Computed values

With Ziman's formula (on r²SCAN's electron-phonon coupling, with PBEsol's spin-orbit correction), we obtain for Sn4PdNi2 in R-3m, no. 166 (spin-orbit: if heavy) a temperature coefficient of the phonon-limited resistivity at 300 K (r2SCAN, with any spin-orbit correction) of 0.352 % per K.

Calculations on PtSbAs in P213, no. 198 with r²SCAN+rVV10 yield a shear modulus of 84 GPa and an elastic modulus (E) of 210 GPa.

With rev-vdW-DF2, we obtain for WSrON2 in Amm2, no. 38 a volume per atom of 13.1 Å³ per atom.

With r²SCAN with the gap of HSE06, with independent particles, we obtain for BiLa3S6 in Pmn21, no. 31 a film k at 248 nm of 1.95 and a 248 nm refractive index (RI) of the film of 2.58.

Calculations on SbSiSe3 in P-31m, no. 162 with HSE06+D3 yield a calculated minimum direct band gap of 0.79 eV, a density ρ of 5.17 g/cm3 and an energy relative to the most stable decomposition products of 37 meV per atom.

With DFT-r2SCAN, we obtain for AlB2-type zirconium diboride (spin-orbit: if heavy) a phonon-limited resistivity at 300 K along the most conductive direction (r2SCAN, with any spin-orbit correction) of 4.84 μΩ·cm, a maximum-to-minimum directional resistivity ratio from r2SCAN with any spin-orbit coupling correction of 1.23, a resistivity due to phonon scattering at 77 K, calculated with Ziman's formula of 0.25 μΩ·cm, a temperature coefficient of the phonon-limited resistivity at 300 K (r2SCAN, with any spin-orbit correction) of 0.518 % per K, a r2SCAN Drude scattering time τ of electrons at 300 K, including any SOC correction of 46.1 fs and an unscreened free-carrier plasma energy (r2SCAN meta-GGA, any SOC correction included) of 4.54 eV.

With r²SCAN, at 300 K with vibrations, we obtain for CuMn in P4/nmm, no. 129 a V(300 K) from r2SCAN with phonon contributions of 13.12 Å³ per atom.

Calculations on BeNd2RaO5 in I4/mcm, no. 140 with DFT-r2SCAN (remark: 4f moments left out) yield a total magnetic moment per atom of 0.00 μ_B/atom.

Calculations on SbAsTe3 in P21/m, no. 11 with DFT-HSE06 yield a calculated minimum direct band gap of 0.29 eV.

With DFT-r2SCAN, we obtain for YCaAs2 in R-3m, no. 166 a heat of formation of -1.41 eV per atom.

Calculations on β-cesium tetraiodocadmate (ISPIN = 1) with r²SCAN+rVV10 yield a calculated E_gap of 3.35 eV.

Calculations on Nb2O3F3 in I213, no. 199 with DFT-r2SCAN yield a volume per atom of 15.6 Å³ per atom.

Calculations on a GeClF(001) slab in Pnma, no. 62 with r²SCAN+D4 yield a surface energy of 0.16 J/m^2.

With DFT-r2SCAN, we obtain for K7Pd6Se12BF4 in R3m, no. 160 a heat of formation of -1.25 eV per atom.

With DFT-r2SCAN, we obtain for Nb3HoO6 in P6322, no. 182 a volume per atom of 12.7 Å³ per atom.

Calculations on YCa2Si5 in Amm2, no. 38 with r²SCAN+rVV10 yield a heat of formation of -0.54 eV per atom.

With r²SCAN+rVV10, we obtain for Zn2AsCl in I-42d, no. 122 a bulk modulus B_0 of 45 GPa.

Calculations on AgBeAlO3 in P3m1 with DFT-r2SCAN yield a bulk modulus B_0 of 189 GPa.

Calculations on VTaNiO6 in C2/m, no. 12 with DFT-r2SCAN yield a heat of formation of -2.44 eV per atom.

Calculations on Cs2CdGeO4 in Pca21 with r²SCAN+rVV10 yield a bulk modulus B_0 of 57 GPa.

With r²SCAN+rVV10, we obtain for CsW2(NO2)F14 in Pa-3 a density ρ of 4.50 g/cm3, an energy relative to the most stable decomposition products of 23 meV per atom and a cohesive energy of 4.51 eV per atom.

Calculations on Cd4Mg2Ac in I4/mmm, no. 139 with Ziman's formula (on r²SCAN's electron-phonon coupling, with PBEsol's spin-orbit correction) yield a temperature coefficient of the phonon-limited resistivity at 300 K (r2SCAN, with any spin-orbit correction) of 0.344 % per K.

With DFT-r2SCAN, we obtain for a Hf3Mg2N4(0001) slab in R-3m, no. 166 a surface energy of 0.97 J/m^2.

Calculations on Y3RuO in Pnma with DFT-r2SCAN yield a volume per atom of 20.2 Å³ per atom.